| Crystal | Theory | Remark | Migration barrier of the pair of substitutional Cr and a vacancy on Au sites (along [1-10]) [eV] | Migration barrier of the pair of substitutional Cr and a vacancy on Au sites (along [11-4]) [eV] |
|---|---|---|---|---|
| Cr diffusion along the Σ9 (221)[1-10] symmetric tilt grain boundary in fcc Au | RPBE | the same calculation in r2SCAN missed its lab check | 0.60 | 0.67 |